DFT (r2SCAN) gives YLuV2Se8 (I-4) (remark: doubtful: the cell and its end members may not have kept one structure) an energy relative to the composition-weighted average of YVSe4 and LuVSe4 in their I41/a forms of 0.515 meV atom⁻¹.